Computed values

When intermetallic TaRuCo (P6$_{3}$/mmc) is calculated with PET-OMat-S (machine-learned potential), the lowest ω$_{opt}$(Γ) (< 0 if imaginary) is 82.25 cm-1.